Computed values

According to r²SCAN+rVV10, bis(1-dimethylamino-2-propoxo)nickel adsorbed on α-cristobalite SiO2(101) with 4.9 single silanols per nm² (adsorbed without dissociation, 0.61/nm²) (remark: this method missed its lab check) has an adsorption energy, negative when adsorption is favourable of -1.80 eV. According to r²SCAN+rVV10, AlMe2(OiPr) adsorbed on fluorinated α-Al2O3(0001), with 15.3 bridging F per nm² (coverage 0.73 per nm², intact) (remark: not checked against measurements; counts from the monomer, though the vapour can be largely dimers) has an adsorption energy, negative when adsorption is favourable of -0.53 eV. According to HSE06-D3//r²SCAN+rVV10, thiophene adsorbed on amorphous HfO2 with 6.7 OH per nm² (adsorbed without dissociation, 0.84/nm²) (remark: not checked against measurements; one small patch, and a learned potential made the glass) has an adsorption energy, negative when adsorption is favourable of -0.97 eV. According to RPBE//rev-vdW-DF2, the TiI3/TiSi(210) adsorption system (Si-terminated surface, crystal axes chosen so that b < c < a) (remark: the same calculation in rev-vdW-DF2 missed its lab check) has a surface binding energy of the adsorbate, E_b (negative if bound) of -2.11 eV and a formation energy with Ti(s), HI(g) and H2(g) as reference states of -4.70 eV. At the ωB97M-V//r²SCAN+rVV10 level, HfCp(NMe2)3 adsorbed on hydroxylated monoclinic ZrO2(-111), with 4.5 bridging OH per nm² (adsorbed without dissociation, 0.75/nm²) (remark: not checked against measurements; at best metastable, as a reacted form is lower in r2SCAN+rVV10) shows an adsorption energy, negative when adsorption is favourable of -1.48 eV. At the HSE06-D3//r²SCAN+rVV10 level, SiMe2Cl2 adsorbed on Si(100)-(2×1), with one Cl on each dimer atom (coverage 0.85 per nm², intact) (remark: not checked against measurements) shows an adsorption energy, negative when adsorption is favourable of -0.36 eV. According to rev-vdW-DF2, RuO4 adsorbed on Ir(111), with a quarter layer of O in fcc hollows (2×2) (coverage 0.98 per nm², intact) (remark: not checked against measurements; a bond of the surface opens) has an adsorption energy, negative when adsorption is favourable of -2.00 eV. At the optB88-vdW//rev-vdW-DF2 level, MoBr3_ads on molybdenum (111) (remark: the same calculation in rev-vdW-DF2 missed its lab check; some starts fell apart, so it may be short-lived) shows a surface binding energy of the adsorbate, E_b (negative if bound) of -7.34 eV and a formation energy with Mo(s), HBr(g) and H2(g) as reference states of -6.76 eV. According to rev-vdW-DF2, adsorbed AlCl3 on bare Ru(10-10) (adsorbed without dissociation, 1.09/nm²) (remark: the same calculation in r2SCAN+rVV10 missed its lab check; counts from the monomer, though the vapour can be largely dimers) has an adsorption energy, negative when adsorption is favourable of -3.24 eV. At the rev-vdW-DF2 level, MeOH adsorbed on bare CoSi2(111), ending in a Si-Co-Si trilayer (adsorbed without dissociation, 0.91/nm²) (remark: not checked against measurements) shows an adsorption energy, negative when adsorption is favourable of -0.61 eV. At the optB88-vdW//rev-vdW-DF2 level, Al(CH3)3 adsorbed on Cu(111) (remark: the same calculation in rev-vdW-DF2 missed its lab check) shows a surface binding energy of the adsorbate, E_b (negative if bound) of -0.85 eV and a formation energy with Al(s), CH4(g) and H2(g) as reference states of 0.97 eV. According to RPBE-D3//r²SCAN+rVV10, TiF4 on hydroxylated anatase TiO2(001) with 4.7 terminal OH per nm² (adsorbed without dissociation, 0.78/nm²) (remark: not checked against measurements; partly dissociated, with a bond stretched by over 18%; the real surface's reconstruction is left out) has an adsorption energy, negative when adsorption is favourable of -0.47 eV.